formula & symmetry & case & functional & computed smallest direct gap [eV] \\
\hline
In3AlN4 & Cm & -0.75% biaxial strain in the (001) plane & HSE06@PBE & 1.364 \\
Ta3VO10 & Pm & at 10 GPa & HSE06 & 3.267 \\
ZnScInO$_{4}$ & R3m & cell parameters taken from InGaZnO$_{4}$ & PBE & 2.315 \\
Pb$_{3}$CaSe$_{2}$S$_{2}$ & P4/mmm & - & HSEsol & 0.441 \\